Formula & Space group & Method & Formation enthalpy [eV/atom] \\
\hline
PbSiTeO$_{6}$ & P$\bar{6}$c2 & r2SCAN & -1.83 \\
HfMoVS6 & P312 & rev-vdW-DF2 & -1.10 \\